When ZrBi$_3$ intermetallic in P2$_1$/m is calculated with r2SCAN+D4, the average volume per atom is 29.0 Å³ per atom.
When nickel thorium oxide (Ni$_2$Th$_7$O$_{12}$) in P$\bar{3}$m1 is calculated with DFT-r2SCAN, the average volume per atom is 15.2 Å³ per atom.
When gallium zirconium oxide (Ga$_{11}$ZrO$_{18}$) in Cm is calculated with DFT-r2SCAN, the average volume per atom is 11.0 Å³ per atom.
When LiTb$_4$Ni intermetallic in P4/mcc is calculated with DFT-r2SCAN, the average volume per atom is 26.4 Å³ per atom.